| compound | case | method | remark | result |
|---|---|---|---|---|
| wurtzite ZnO(10-10) hydroxylated to 3.0 terminal and 3.0 bridging OH plus 3.0 adsorbed H2O per nm² | C atom (in C2H5Zn; bonded to 3 H and C) of the adsorbed product of the step O-H* + ZnEt2 → O-ZnEt* + C2H6, areal coverage of 0.75 per square nanometer | r2SCAN ΔSCF on r2SCAN+rVV10 geometries | not checked against measurements; the product may have lower forms | core-level C 1s binding-energy shift (relative to C bonded to 3 H and C in gaseous ZnEt2) -0.96 eV; initial-state part of the C 1s shift (relative to C bonded to 3 H and C in gaseous ZnEt2) -0.03 eV; final-state (screening) part of the C 1s shift (relative to C bonded to 3 H and C in gaseous ZnEt2) -0.93 eV |
| α-cristobalite SiO2(101) slab with single (Q3) silanols at a coverage of 4.9 nm⁻² | C atom (in C8H17CoN2; bonded to H, N and 2 C; one of 2 alike) of the adsorbed product of the step O-H* + Co(iPr-amd)2 → O-Co(iPr-amd)* + HiPr-amd (iPr-amd = N,N'-diisopropylacetamidinato), areal coverage of 0.61 per square nanometer | HSE06 ΔSCF on r2SCAN+rVV10 geometries | not checked against measurements; the product may have lower forms | core-level C 1s binding-energy shift (relative to C bonded to 4 H in gaseous CH4) 0.26 eV |
| hydroxylated m-HfO2(001) at a bridging OH coverage of 7.6 nm⁻² | C atom (in C9H17N2Zr; bonded to 3 H, N and Zr) of the adsorbed product of the step O-H* + ZrCp(NMe2)3 → O-Zr(C5H5)(NMe2)2* + HNMe2, areal coverage of 0.95 per square nanometer | HSE06 ΔSCF on r2SCAN+rVV10 geometries | not checked against measurements; the product may have lower forms | core-level C 1s binding-energy shift (relative to C bonded to 3 H and N in gaseous ZrCp(NMe2)3) 0.30 eV |
| Ru(0001)-(1×1)-H with H in all fcc hollows | C atom (bonded to 2 F, and to 2 Ru of the surface) of intact adsorbed CF2, areal coverage of 0.99 per square nanometer | PBEsol ΔSCF on r2SCAN+rVV10 geometries | not checked against measurements; at best metastable, as a reacted form is lower; a bond of the surface opens | core-level C 1s binding-energy shift (relative to C bonded to 2 F in gaseous CF2, after adding the adsorbate-free surface's work function) -5.84 eV |
| hydroxylated m-ZrO2(-111) at a bridging OH coverage of 4.5 nm⁻² | C atom (in C9H17N2O3Zr; bonded to H, 2 C and Zr; one of 5 alike) of the adsorbed product of the step O-Zr(C5H5)(NMe2)2* + O3 → O-Zr(C5H5)(NMe2)(NMeCH2-OOOH)* (earlier: ZrCp(NMe2)3 binds at O-H and loses NMe2 as HNMe2), areal coverage of 0.75 per square nanometer | HSE06 ΔSCF on r2SCAN+rVV10 geometries | not checked against measurements; the product may have lower forms | core-level C 1s binding-energy shift (relative to C bonded to H, 2 C and Zr in gaseous ZrCp(NMe2)3) -0.71 eV |
| Si3N4(0001) (β phase, NH2: 6.0 nm⁻², NH: 6.0 nm⁻²) | C atom (in a molecule with no bond to the surface; bonded to H, 2 C and Zr; one of 5 alike) of intact adsorbed ZrCp(NMe2)3, areal coverage of 0.67 per square nanometer | PBEsol ΔSCF on r2SCAN+rVV10 geometries | not checked against measurements | core-level C 1s binding-energy shift (relative to C bonded to H, 2 C and Zr in gaseous ZrCp(NMe2)3) -0.61 eV |
| bare Ir(111) | C atom (bonded to 2 H, N and C; C-N 1.47 Å, C-C 1.52 Å; one of 3 alike) of intact adsorbed Zr(NEtMe)4, coverage 0.63 per nm² | PBEsol ΔSCF on r2SCAN+rVV10 geometries | not checked against measurements | core-level C 1s binding-energy shift (relative to C bonded to 2 H, N and C in gaseous Zr(NEtMe)4, after adding the adsorbate-free surface's work function) -0.50 eV |
| amorphous Al2O3 with 7.2 OH per nm² | C atom (in a molecule with no bond to the surface; bonded to H, 2 C and Hf; one of 10 alike) of intact adsorbed HfCp2Me2, coverage 0.90 per nm² | PBEsol ΔSCF on r2SCAN+rVV10 geometries | not checked against measurements; one small patch, and a learned potential made the glass; the surface is metastable, as it has a lower form | core-level C 1s binding-energy shift (relative to C bonded to H, 2 C and Hf in gaseous HfCp2Me2) -0.92 eV |
| clean anatase TiO2(101) | C atom (bonded to 3 F and C; one of 2 alike) of intact adsorbed hexafluoroacetylacetone (enol), areal coverage of 0.86 per square nanometer | PBEsol ΔSCF on r2SCAN+rVV10 geometries | not checked against measurements; at best metastable, as a reacted form is lower | core-level C 1s binding-energy shift (relative to C bonded to 3 F and C in gaseous Hhfac, a mean over 2 such atoms) -1.41 eV |
| Mo(110), with half a layer of O in threefold hollows (2×1) | C atom (in C6H6, which has no bond to the surface; bonded to H and 2 C; one of 6 alike) of reacted (benzene)(1,3-cyclohexadiene)ruthenium (split into C6H8Ru (on Mo and O) and C6H6 (with no bond to the surface)), coverage 0.89 per nm² | r2SCAN ΔSCF on r2SCAN+rVV10 geometries | not checked against measurements; other products may be lower; a charge-transfer final state, so the main line may lie higher | core-level C 1s binding-energy shift (relative to C bonded to H, 2 C and Ru in gaseous Ru(C6H6)(chd), a mean over 6 such atoms, after adding the adsorbate-free surface's work function) -1.00 eV; final-state (screening) part of the C 1s shift (relative to C bonded to H, 2 C and Ru in gaseous Ru(C6H6)(chd), a mean over 6 such atoms, after adding the adsorbate-free surface's work function) -1.58 eV |
| clean bixbyite In2O3(111) surface | C atom (bonded to 3 H and Si; C-Si 1.86 Å) of intact adsorbed SiMe3(NMe2), areal coverage of 0.56 per square nanometer | PBEsol ΔSCF on r2SCAN+rVV10 geometries | not checked against measurements | core-level C 1s binding-energy shift (relative to C bonded to 3 H and Si in gaseous SiMe3(NMe2)) -0.56 eV |
| bare GaAs(110) | C atom (bonded to 2 H, C and Al; one of 2 alike) of intact adsorbed AlEt3, coverage 0.74 per nm² | r2SCAN ΔSCF on r2SCAN+rVV10 geometries | not checked against measurements; partly dissociated, with a bond stretched by over 18% | core-level C 1s binding-energy shift (relative to C bonded to 2 H, C and Al in gaseous AlEt3) -0.84 eV; initial-state part of the C 1s shift (relative to C bonded to 2 H, C and Al in gaseous AlEt3) 0.67 eV; final-state (screening) part of the C 1s shift (relative to C bonded to 2 H, C and Al in gaseous AlEt3) -1.51 eV |